iPrOH adsorbed on amorphous SiO2 with 4.1 OH per nm², molecular adsorption, coverage 0.69 nm⁻² | ωB97M-V//r²SCAN+rVV10 (remark: the same calculation in r2SCAN+rVV10 missed its lab check; one small patch, and a learned potential made the glass; the surface is metastable, as it has a lower form) | adsorption energy (negative if bound): -1.06 eV
reaction Ni(acac)2(g) + 2 SiH3CH3(g) → NiSi2(s) + 2 CH3C(O)CHCCH2(g) + 2 HCHO(g) + 5 H2(g), acac: acetylacetonate | ωB97M(2) with measured sublimation enthalpies and rev-vdW-DF2's formation energy of the solid (remark: the same calculation in ωB97M-V missed its lab check) | enthalpy of reaction at 298 K: 6.24 eV
gas-phase silyl group transfer between MoO2F2 and SiH2Cl2 producing MoO2(SiHCl2)F and HF | transition-state theory with Eckart tunneling on ωB97M-V//ωB97X-D3(BJ) (remark: not checked against measurements) | log10 per-collision reaction probability (HPL, 100 °C): -29.6 | log10 per-collision reaction probability (HPL, 200 °C): -24.4 | log10 per-collision reaction probability (HPL, 300 °C): -21.0 | log10 per-collision reaction probability (HPL, 400 °C): -18.6
bare monoclinic HfO2(001), surface Hf atom (bonded to 6 O, and to F of the adsorbate; 1.1 Å below the adsorbate-free surface's top heavy atom) beside reacted WF6 (split into F5OW (with O from the slab, on Hf) and F (on Hf)), coverage 0.95 per nm² | r²SCAN ΔSCF on r²SCAN+rVV10 geometries (remark: its lab check passed, but had no case like this; the surface is metastable, as it has a lower form; other products may be lower; less sure for a transition metal in a compound) | binding energy offset of the hafnium 4f7/2 photoemission peak from the substrate's own peak: -0.15 eV | initial-state Hf 4f7/2 chemical shift referenced to the substrate signal: -0.31 eV | final-state (screening) contribution to the Hf 4f7/2 binding energy shift from the substrate line: 0.16 eV
hexagonal La2O3 [P-3m1], Co on La's site, in its lowest form at each charge | DFT (r2SCAN) (remark: not checked against measurements) | defect relaxation volume in charge state -2 at EF = E_VBM: 3.6 Å3 | defect relaxation volume in charge state -2 at EF = E_CBM: 3.0 Å3
*CH3C(CH)CHC(CH2)CH3 → *CH3C(CH)CHC(CH)CH3 + *H over Ru(10-15) | optB88-vdW//rev-vdW-DF2 (remark: the same calculation in rev-vdW-DF2 missed its lab check) | activation energy from the adsorbed reactant: 0.32 eV
Pd2Si [P-62m], single Pd self-diffusion hop by the vacancy mechanism, Pd(3f) → Pd(3g), d = 2.85 Å, Δr = (0.26, 0.39, 0.5) in fractional coordinates | r²SCAN + a wind-force scattering model (remark: this method missed its lab check; the crystal distorts easily, so it may depend on the cell; may depend on the cell's size; another atom leaves its site on the way; its sign is often wrong in transition metals) | electron-wind coefficient K = Z*_wind ρ for current along the jump (negative for a push along the electron flow): -71 μΩ·cm | product of resistivity and wind effective charge number, K, current along the c axis (negative if the atom is pushed with the electrons): 81 μΩ·cm | electron-wind parameter K, effective wind charge number multiplied by resistivity, current in the basal plane perpendicular to c (negative sign: push along the electron flow): -164 μΩ·cm
Li3In2 [R-3m], structure optimized with r2SCAN | hybrid DFT (HSE06) | ρλ along the a axis at constant λ: 15.5 ×10⁻¹⁶ Ω m² | (ρ₀λ)_c, constant mean free path: 21.9 ×10⁻¹⁶ Ω m² | resistivity scaling figure of merit ρλ (constant-λ approximation, from orientation-averaged σ): 17.2 ×10⁻¹⁶ Ω m²